Crystal & Space group & Theory & Result \\
\hline
BMg$_{2}$Pd$_{4}$Pt$_{2}$ & #139 & DFT-r2SCAN & interband ε2 (3 eV) 10; interband ε2 (5 eV) 5.6 \\
As$_{4}$Au$_{3}$CuSr$_{2}$ & #115 & DFT-r2SCAN & interband ε2 (0.5 eV) 26; interband ε2 (0.75 eV) 22; interband ε2 (1 eV) 12; interband ε2 (1.25 eV) 14; interband ε2 (1.5 eV) 8.2; interband ε2 (2 eV) 12 \\